Calculated properties

| formula | symmetry | method | remark | energy of mixing from AgZnInS3 and AgZnInSe3 in the Cm structure [meV/atom] |
|---|---|---|---|---|
| Ag2Zn2In2Se3S3 | P1 | HSE06 | doubtful: it includes the strain energy of another functional's geometry | 4.256 |